- Pd2AgZn5 in I4/mmm, tetragonal: r²SCAN DOS at the Fermi level 0.27 per eV per atom
- CsMnICl2 in R-3m, rhombohedral: r2SCAN+U+rVV10 heat of formation -1.69 eV atom⁻¹
- Fe5Co2 in I4/mmm, tetragonal: r²SCAN reflectivity (450 nm) 51 %, reflectivity (550 nm) 52 %, reflectivity (633 nm) 57 %, reflectivity (650 nm) 58 %
- AgPtSbS3 in P212121, orthorhombic: r²SCAN number of 5p electrons per antimony atom in filled states 2.4, number of 3p electrons per sulfur atom in filled states 4.6, occupied S 3p band center relative to the valence band maximum -3.73 eV